First-principles data

Crystal, Case, Functional, Result
silicon-I, Ru interstitial (Ru_{i}), HSE, d_NN(Ru–Si) at q = +1 2.41 Å; d_NN(Ru–Si) at q = -1 2.41 Å
4H-silicon carbide, Ru interstitial (Ru_{i}), DD-RSH-CAM, d_NN(Ru–Si) at q = +2 2.15 Å; d_NN(Ru–Si) at q = +1 2.14 Å; d_NN(Ru–C) at q = -1 1.98 Å; d_NN(Ru–C) at q = -2 2.09 Å
hexagonal molybdenum disilicide, Ru interstitial (Ru_{i}), r²SCAN, d_NN(Ru–Si) at q = -2 2.13 Å